Calculated properties

Calculations on SnGeBi2Te5 (Cm) with DFT-r2SCAN yield a calculated bandgap energy of 0.0 eV.
Calculations on NiSiAs (F-43m) with DFT-PBEsol yield a calculated bandgap energy of 0.0 eV.
With HSE06@PBE, we obtain for rorisite (CaFCl) (P4/nmm) a calculated bandgap energy of 7.4 eV.
Calculations on Ge2Si9C (P3m1) (+1.6% biaxial strain in the (0001) plane, other dimensions held) with LAK yield a calculated bandgap energy of 0.0 eV.
With DFT-PBE, we obtain for VSn2S6 (P-3m1) a calculated bandgap energy of 0.0 eV.
Calculations on K4PtNiH4 (P4/mmm) (-1% uniaxial strain along [110]) with AM05 (remark: doubtful: the gap is so narrow that the bands may be crossed or inverted) yield a calculated bandgap energy of 0.1 eV.
Calculations on SrSnBr4 (P4/nmm) (under 1 GPa pressure) with TASK yield a calculated bandgap energy of 3.7 eV.
Experiment gives ZnS (phase not stated) a band gap of 3.66 eV (300 K). With r2SCAN+D3(BJ), we obtain for 15R-ZnS (R3m) a calculated bandgap energy of 2.8 eV.